Co3NiB4 (Pm) / optPBE-vdW / cell volume per atom: 7.9 Å³ per atom
NbNiPt (Pmmn) / DFT-PBEsol / cell volume per atom: 14.2 Å³ per atom
Ba5Sb2O2 (C2/m) / DFT-r2SCAN / E_form: -1.94 eV per atom
MnSnF6 (P-1), magnesium on the manganese site, substituted fraction x = 1/4 / PBEsol+DMFT / largest lasting magnetic moment of any d shell in the paramagnetic regime: 4.916 Bohr magnetons / largest instantaneous d-electron local moment: 4.924 Bohr magnetons
Cr2GaN (R3m), (11-20) surface, 5.7 Å film / DFT-PBEsol / surface energy per unit area: 1.94 J/m2
Mg2AuSn (P4/mmm), (110) surface, 6.9 Å film / DFT-PBEsol (remark: doubtful) / N(E) within ~0.2 eV of E_F: 0.500 states/eV per atom
TbTl3 (Pm-3m), (111)-oriented surface, 5.4 Å thick film / LDA+U (remark: not the ground state; doubtful: the cells may be in different spin or electronic states, so their differences needn't come from the stated change) / total magnetic moment per atom: 1.62 Bohr magnetons per atom
Mg2Ag3In (P-3m1), (11-20) surface, 7.0 Å film / DFT-r2SCAN (remark: doubtful) / N(E) within ~0.2 eV of E_F: 0.413 states/eV per atom
BaTiV2O8 (P-3m1), (10-10)-oriented surface, 4.8 Å thick film / DFT-r2SCAN / electron affinity: 3.86 eV
TaIr5 (Cmmm) / MACE-MPA-0 (machine-learned potential) / bulk modulus B_0: 372 GPa
Ga4N2PAs (Pm), Mg substituting for Ga (site 1 of 4), 1 in 16 / DFT-r2SCAN / N(E) within ~0.4 eV of E_F: 0.122 states/eV per atom
MnNi5 (P-62m), (10-10)-oriented surface, 3.7 Å thick film / DFT-r2SCAN / average nearest-neighbor distance ⟨d_NN⟩: 2.374 Å / z_max − z_min of the slab's atomic positions: 2.352 Å / separation of the closest pair of atoms: 2.334 Å
CaMgCu (Pbcm), (100) surface, 17.1 Å film / HSEsol / calculated electronic band gap: 0.00 eV
Ag2CuGa2 (I4mm) / DFT-HSE06 / N(E) within ~0.4 eV of E_F: 0.272 states/eV per atom
KAuTe2 (P4/mbm), arsenic on the tellurium site, substituted fraction x = 1/16 / DFT (LDA) / total magnetization of the cell: 1 Bohr magnetons / maximum spin magnetic moment on a single atom: 0.544 Bohr magnetons
ScMnRh2 (Fm-3m), (110)-oriented surface, 8.7 Å thick film / DFT-PBEsol / surface energy per unit area: 1.96 J/m2
ordered CdSe0.25Te0.75 (Pc), bismuth on the tellurium site (site 2 of 3), substituted fraction x = 1/12 / DD-r²SCANH (remark: doubtful) / calculated widest DOS gap near the Fermi level E_F: 0.226 eV / total magnetization of the cell: 1 Bohr magnetons / maximum spin magnetic moment on a single atom: 0.304 Bohr magnetons
ordered Ge0.5Si0.5O2 (Cmmm), bromine on the oxygen site (next to 1 Ge and 2 Si), substituted fraction x = 1/16 / SCAN (remark: doubtful: it includes the strain energy of another functional's geometry) / energy of substitution: 8.06 eV
NbSn (Cmcm), (001)-oriented surface, 17.7 Å thick film / MS-PBEl (remark: doubtful: it includes the strain energy of another functional's geometry) / surface energy per unit area: 1.93 J/m2
CuGePSe (R3m), bismuth on the selenium site, substituted fraction x = 1/13 / DFT-PBEsol / N(E) within ~0.4 eV of E_F: 0.252 states/eV per atom
Nb3Ag2 (I4/mmm), (110)-oriented surface, 9.5 Å thick film / DFT-HSE06 (remark: doubtful: it includes the strain energy of another functional's geometry) / surface energy per unit area: 1.76 J/m2
MgTiCuIn (P4mm) / BLYP / N(E) within ~0.2 eV of E_F: 0.796 states/eV per atom / Fermi-surface average of v_F: 2.765 10⁵ m/s
Sc4PdZnAl2 (R-3m), neutral scandium on the zinc site, simulation box of 32 atoms / r²SCAN+D3(BJ)-ATM / N(E) within ~0.4 eV of E_F: 0.742 states/eV per atom
IrPS3Se (P-1), Bi substituting for Se, 1 in 6 / HSE06+D3(BJ) / energy of substitution: 1.88 eV